- Hf3ZrNi4Ga2Sb2 (space group C2, monoclinic): HSE06 energy of mixing from Zr2Ni2GaSb and Hf2Ni2GaSb in the I-42d structure 0.366 meV/atom